{"compound": "AgZnBi", "space_group": "C2/m, monoclinic", "system": "(010) plane strained biaxially by +1.2%", "method": "HISS", "density of states within about 0.2 eV of the Fermi level [states/eV per atom]": 0.214, "energy relative to the unstrained cell [meV/atom]": 0.326, "mean in-plane stress, positive in tension [GPa]": 0.407}
{"compound": "Nb₆Mn₇", "space_group": "R3̄m, rhombohedral", "method": "DFT-PBEsol", "volume [Å³/atom]": 14}
{"compound": "TiNiCo6", "space_group": "P4/mmm", "system": "P4/mmm order with 33% unlike pairs", "method": "SevenNet-0 (machine-learned potential)", "volume [Å³/atom]": 11}
{"compound": "Mg₃HgN₂O", "space_group": "P4/mmm, tetragonal", "method": "rVV10", "volume [Å³/atom]": 12}
{"compound": "NiPtBi₃", "space_group": "P2₁/m, monoclinic", "system": "uniaxial strain ε = -1.5% along [001]", "method": "DFT (r2SCAN)", "volume [Å³/atom]": 23}
{"compound": "Pd3Ni7", "space_group": "C2/m", "method": "EAM (force field)", "volume [Å³/atom]": 12}
{"compound": "Sc₂Rh₄GaAl", "space_group": "P4/mmm, tetragonal", "method": "PBEsol+DMFT", "largest lasting moment of a d shell in the paramagnet [μB]": 0.027, "largest instantaneous moment of a d shell [μB]": 1.171, "mass enhancement of the quasiparticles": 1.038}
{"compound": "A15 V3Au", "space_group": "Pm-3n", "system": "-0.75% biaxial strain in the (111) plane", "method": "DFT (r2SCAN)", "density of states within about 0.2 eV of the Fermi level [states/eV per atom]": 1.588, "energy relative to the unstrained cell [meV/atom]": 1.301, "mean in-plane stress, positive in tension [GPa]": -1.880}